DFT results

trimethylsilylated α-cristobalite SiO2(101) (2.4 OSiMe3/nm², 2.4 OH/nm²), surface C atom (bonded to 3 H, and to C of the adsorbate; 1.8 Å below the adsorbate-free surface's top heavy atom) beside reacted acetone (turned into C4H9O (with CH3 from the slab, on Si)), adsorbed at a surface density of 0.61 × 10¹⁴ per cm² / PBEsol ΔSCF on r2SCAN+rVV10 geometries (remark: its lab check passed, but had no case like this; one of several forms of this termination; other products may be lower) / C 1s core ionization energy (relative to the vacuum level of the surface with no adsorbate, calibrated using one experimental peak) 288.91 eV